Simulation summary

Li2SrTa2O7 (I4/mmm)
functional: GGA-PBEsol
hole effective mass (harmonic mean over directions): 1.520 mₑ

ScYAl2O6 (R32)
functional: GGA-PBE
hole effective mass (harmonic mean over directions): 0.949 mₑ

K2TaNbO6 (P4mm)
functional: revPBE
hole effective mass (harmonic mean over directions): 1.565 mₑ

Ga3AlP3As (Cm)
functional: DFT-LDA
hole effective mass (harmonic mean over directions): 0.209 mₑ

Li7NbO6 (R3), +3% (10-10) biaxial strain, out-of-plane dimension fixed
functional: GGA-PBE
remark: doubtful
hole effective mass (harmonic mean over directions): 1.354 mₑ

GeSe, freestanding sheet
functional: DFT-LDA
hole effective mass (harmonic mean over directions): 0.103 mₑ

HfZr3O8 (Amm2), -1.5% biaxial strain in the (001) plane, other dimensions held
functional: GGA-PBE
remark: doubtful
hole effective mass (harmonic mean over directions): 1.245 mₑ

SrFe2HfO6 (R3)
functional: r²SCAN
remark: doubtful
hole effective mass (harmonic mean over directions): 2.776 mₑ

HfSiC2 (R3m), [1-100] axis strained uniaxially by +1%
functional: GGA-PBEsol
remark: doubtful
hole effective mass (harmonic mean over directions): 1.043 mₑ

ordered Sn0.125Si0.875C (P3m1), (0001) in-plane biaxial strain of +2.4%
functional: GGA-PBEsol
hole effective mass (harmonic mean over directions): 0.630 mₑ
strain energy per atom: 20.14 meV per atom
direction-averaged in-plane stress σ_ip (positive for tension): 11.68 GPa

SrHfO3 (R3m), on the lattice of SrTiO3
functional: GGA-PBEsol
remark: doubtful
hole effective mass (harmonic mean over directions): 0.718 mₑ

CsTlIF2 (Imm2)
functional: r2SCAN+D3(BJ)
hole effective mass (harmonic mean over directions): 0.821 mₑ

LiBiO3 (R-3)
functional: GGA-PBEsol
hole effective mass (harmonic mean over directions): 2.827 mₑ

K4AgAuBi2 (C2/m), (100) in-plane biaxial strain of -0.5%
functional: LAK
hole effective mass (harmonic mean over directions): 1.270 mₑ

α-PbO (P4/nmm)
functional: vdW-DF-cx
hole effective mass (harmonic mean over directions): 2.968 mₑ

LuAgSSe (I41md)
functional: r²SCAN
hole effective mass (harmonic mean over directions): 0.527 mₑ

ordered HfS1.75Se0.25 (P3m1), (0001) in-plane biaxial strain of -1.5%
functional: r2SCAN+rVV10
hole effective mass (harmonic mean over directions): 0.346 mₑ
strain energy per atom: 6.014 meV per atom
direction-averaged in-plane stress σ_ip (positive for tension): -2.780 GPa

LuInTa2O8 (P2), (001) in-plane biaxial strain of -1.5%
functional: rSCAN
hole effective mass (harmonic mean over directions): 1.534 mₑ

ordered WS1.75Se0.25 (P3m1), [11-20] axis strained uniaxially by -2%
functional: optB88-vdW
hole effective mass (harmonic mean over directions): 0.976 mₑ

Zn3SSe2 (P3m1), [1-100] axis strained uniaxially by -0.5%
functional: GLLB-SC
hole effective mass (harmonic mean over directions): 0.319 mₑ

LaLuO3 (P3m1)
functional: GGA-PBEsol
hole effective mass (harmonic mean over directions): 1.095 mₑ

ordered Ge2.5Si0.5N4 (I-4), (001) in-plane biaxial strain of +1%
functional: DFT-LDA
remark: doubtful
hole effective mass (harmonic mean over directions): 1.433 mₑ

CsTlClF2 (Imm2)
functional: r2SCAN+D3(BJ)
hole effective mass (harmonic mean over directions): 0.961 mₑ

Ga2AlBAs4 (Pmm2)
functional: r2SCAN+D4
remark: doubtful
hole effective mass (harmonic mean over directions): 0.802 mₑ